compound; space group; functional; remark; result
Ba4Nb3O10; I4/mmm, No. 139; DFT-r2SCAN; -; ρph(300 K) along the most conductive axis 14.30 uOhm cm
Ni9In7Ga2; P-62m, No. 189; DFT-r2SCAN; -; "ρph(300 K) along the most conductive axis 3.64 uOhm cm; resistivity anisotropy ρ_max/ρ_min 8.49; phonon contribution to the resistivity at 77 K (Ziman formula, r2SCAN meta-GGA) 1.42 uOhm cm; phonon-limited temperature coefficient of resistivity α (r2SCAN, 300 K) 0.360 % per K; τ_Drude (300 K, r2SCAN) 21.3 fs; r2SCAN plasma frequency 5.09 eV"
YMnCo4; I-4m2; DFT-PBEsol; relaxed again into space group F-43m; "ρph(300 K) along the most conductive axis 20.85 uOhm cm; mean current spin polarization ⟨P⟩ (e-ph scattering only) 77 %; absolute value of the average spin polarisation of the phonon-limited current 77 %; largest phonon-limited transport spin polarisation along any direction 77 %"
ScHfN2; P4/mmm; DFT-PBEsol; -; "ρph(300 K) along the most conductive axis 8.78 uOhm cm; resistivity anisotropy ρ_max/ρ_min 1.06; phonon contribution to the electrical resistivity at 77 K (Ziman formula) 0.66 uOhm cm; phonon-limited temperature coefficient of resistivity α (300 K) 0.479 % per K; Drude relaxation time at 300 K 11.3 fs; plasma frequency (PBEsol) 6.89 eV"